Simulation summary

| Formula | Symmetry | Method | Formation energy difference (RPA − DFT) [eV atom⁻¹] |
|---|---|---|---|
| Al$_2$S$_3$ | R$\bar{3}$c, no. 167 | derived from r2SCAN and from the RPA on formation and cohesion (on r2SCAN's orbitals) | -0.12 |